Computed values

- ordered Al₀.₅In₀.₂₅Ga₀.₂₅Te₀.₂₅Se₀.₇₅ in No. 8: PBE+D3(BJ) volume per atom 27.1 Å3/atom